Computed values

Σ9(114) grain boundary in Mo with O in hole 1 and C in hole 3 and S for its tight atom / r2SCAN / excess volume 1.32 Å / resistance-area product 1.848 fΩ m²
a Σ3(112) grain boundary in W with F in hole 1 and Si in hole 3 and S for its tight atom, in a 3-fold cell / r2SCAN (our DFT code, on a learned potential's structure, mesh ang: 24) / grain boundary segregation energy per defect -0.23 eV
O adsorbed on monolayer Rh on Os(0001) under -0.7% strain / BEEF-vdW (VASP, free layers: 2, k points: 12, layers: 4) / adsorption energy ΔE_O at θ = 1/4 ML -1.72 eV / differential O chemisorption energy (1/4 → 1/2 ML) -1.18 eV
Sb-doped a-Co₀.₅₀Si₀.₅₀/Si contact sample 1 (dopant on Si site 2, layer 1, coordination: 3 Co + 4 Si) / r2SCAN / excess volume introduced by the dopant 5.79 Å³ / residual energy after dopant removal 0.00034 eV / absolute residual volume change after dopant removal 0.098 Å³
O₂ on the niobium (110) surface at an oxygen coverage of 3/8 monolayer (oxygen placed away from the pair) / BEEF-vdW (VASP) / activation energy for O₂ dissociation 0.00 eV / dissociative adsorption energy of O₂ -9.12 eV / initial work function before O₂ adsorbs 4.85 eV
GeH(NH₂) + H₃Si–Cl insertion reaction / CCSD(T) at the basis limit / ΔE‡ for insertion 61.04 kJ/mol / ΔEr -77.69 kJ/mol
SiH(NH₂) + H₃Si–PH₂ insertion reaction / MP2 (PySCF, basis: jun-cc-pV(Q+d)Z) / ΔEr -162.29 kJ/mol
O-covered Re(0001) under a strain of +9% / the mean of r2SCAN and BEEF-vdW / differential O adsorption energy from 1/2 to 1 ML -3.29 eV / layer inversion energy for the two outermost layers under adsorbed oxygen 0.00 eV/atom
tin dopant replacing silicon at site 2 of plane 1, next to 1 Ti, 2 Ge and 2 Si atoms, at the interface between Si₀.₅Ge₀.₅ and amorphous Ti₀.₃₃(Si,Ge)0.67 (sample 2) / HSE06 + spin-orbit coupling / dopant segregation energy referenced to the bulk -0.11 eV / electron SBH shift -0.045 eV
amorphous Ti₀.₆₂Si₀.₃₈ contact on Si (sample 1) with C in place of the Si atom at site 7 in the film (adjacent to 7 Ti and 2 Si) / HSE06 + spin-orbit coupling / dopant segregation energy referenced to the bulk 0.17 eV / electron SBH shift -0.125 eV
a Σ5 twist (100) grain boundary in Cu with S for its tight atom / r2SCAN (our DFT code, on a learned potential's structure) / resistance-area product 0.632 fΩ m²
Sn for Si in the film (site 22, with 8 Ti and 2 Si as neighbours) at a contact of amorphous Ti0.50Si0.50 on Si, wide sample 4 / r2SCAN (VASP, relaxed) / dopant segregation energy referenced to the bulk 0.53 eV / electron SBH shift -0.009 eV / excess volume introduced by the dopant 6.22 Å³
S hopping along Si⁴⁺-O-Si⁴⁺ in amorphous SiO2, model A (across 28: Si-O-Si 140°) / PET-MAD (a learned potential) / activation barrier Ea for the diffusion jump 0.69 eV
oxygen on a monolayer of Pd on Ru(0001) at -1.3% strain / the mean of r2SCAN and BEEF-vdW / adsorption energy ΔE_O at θ = 1/4 ML -0.69 eV / differential O chemisorption energy (1/4 → 1/2 ML) 0 eV / differential O adsorption energy from 1/2 to 1 ML 1.31 eV / work function at 1/4 ML relative to the clean surface 0.99 eV / out-of-plane O vibration frequency at 1/4 monolayer 461 cm^-1 / layer inversion energy for the two outermost layers under adsorbed oxygen -0.17 eV/atom
(101̄2) GB in Ru with C occupying interstitial site 1 and O substituting for Ru at the expanded site / r2SCAN (our DFT code, on a learned potential's structure) / resistance-area product 0.995 fΩ m²
phosphorus dopant replacing silicon at site 3 of plane 2, next to 1 Ti, 3 Ge and 1 Si atoms, at the interface between Si₀.₅Ge₀.₅ and amorphous Ti₀.₃₃(Si,Ge)0.67 (sample 4) / r2SCAN / excess volume introduced by the dopant -1.34 Å³ / residual energy after dopant removal 0.0012 eV / absolute residual volume change after dopant removal 0.041 Å³
Ru (101̄1) grain boundary with O at interstitial site 3 / r2SCAN / grain boundary segregation energy per defect -0.63 eV / boundary energy γ -0.19 J m⁻² / excess volume 0.630 Å / resistance-area product 0.664 fΩ m²
Ga-doped a-Ti₀.₃₃Si₀.₆₇/Si contact sample 4 (dopant on Si site 3, layer 1, coordination: 1 Ti + 3 Si) / r2SCAN (our DFT code, on VASP's structure, k points: 4) / dopant segregation energy referenced to the bulk -0.97 eV / electron SBH shift 0.150 eV
GeCl₂ + H₃C–SiH₃ insertion reaction / ωB97M-V (PySCF) / singlet–triplet gap of the inserting species 277.43 kJ/mol
Σ13(510) grain boundary in Mo with a vacancy at the tight site in a 2-fold supercell / r2SCAN / excess volume 0.337 Å / resistance-area product 0.75 fΩ m²
C_Ge in the film at the a-Ti₀.₅₀(Si,Ge)0.50/Si₀.₅Ge₀.₅ interface (sample 17, site 1, neighbors: 3 Ge, 1 Si) / r2SCAN (VASP, relaxed, k points: 4) / dopant segregation energy referenced to the bulk 0.34 eV / electron SBH shift -0.05 eV / excess volume introduced by the dopant -19.7 Å³
P migration along Si⁴⁺-O-Si⁴⁺ in amorphous SiO₂ (model A, across site 28, Si-O-Si angle 140°) / HSE06 (CP2K, on relaxed structures, auxiliary basis: admm-tz2p, mesh: 1, relaxer: hse06) / reaction energy of the hop 0.260 eV
Ru (101̄2) grain boundary with C at interstitial site 3 / r2SCAN (our DFT code, on a learned potential's structure, mesh ang: 32) / grain boundary segregation energy per defect -0.0500 eV
P_Si at the a-Ni₀.₅₀(Si,Ge)0.50/Si₀.₅Ge₀.₅ interface (sample 3, plane 4, site 1, coordinated by 4 Si) / HSE06 + spin-orbit coupling / dopant segregation energy referenced to the bulk -0.68 eV / electron SBH shift -0.612 eV
Ga for Si in plane 2 (site 2, with 2 Ge and 2 Si as neighbours) at a contact of amorphous Ti0.50(Si,Ge)0.50 on Si0.5Ge0.5, sample 3 / r2SCAN (VASP, unrelaxed, k points: 2) / dopant segregation energy referenced to the bulk -0.33 eV / electron SBH shift 0.320 eV
oxygen on a monolayer of Sc on Sc on Hf(0001) / BEEF-vdW (Quantum ESPRESSO, free layers: 2, k points: 12, layers: 4) / adsorption energy ΔE_O at θ = 1/4 ML -6.16 eV
oxygen on Pd(111) at +3% strain / r2SCAN (VASP, four layers) / adsorption energy ΔE_O at θ = 1/4 ML -1.72 eV / out-of-plane O vibration frequency at 1/4 monolayer 419 cm^-1
Ga hopping along Si⁰-Si²⁺-O at a Si(001)/SiO2 interface, model A (entry 32: Si-Si 2.36 Å, Si-O-Si 142°) / HSE06 / formation energy referenced to the atom in crystalline Si 2.70 eV / reaction energy of the hop -1.80 eV / activation barrier Ea for the diffusion jump 0.22 eV
O adsorbed on monolayer Cu on Rh(111) / r2SCAN (our DFT code, free layers: 2, k points: 12, layers: 4) / adsorption energy ΔE_O at θ = 1/4 ML -2.21 eV / differential O chemisorption energy (1/4 → 1/2 ML) -1.10 eV
O hopping along O-Si⁴⁺-O in amorphous SiO2, model A (around 123: Si-O-Si 155° and 147°) at -0.1% strain / HSE06 (VASP, on relaxed structures, force limit: 0.02, test path: True) / activation barrier Ea for the diffusion jump 1.91 eV
Sb-for-Si substitution in layer 1 of a-Ti₀.₅₀(Si,Ge)0.50/Si₀.₅Ge₀.₅ interface sample 15 (site 1, NN: 3 Ge + 1 Si) / HSE06 + spin-orbit coupling / dopant segregation energy referenced to the bulk -1.26 eV / electron SBH shift -0.380 eV
Σ27(115) grain boundary in Rh with P at interstitial site 1 / LDA (VASP, on a learned potential's structure, mesh ang: 32) / grain boundary segregation energy per defect -1.72 eV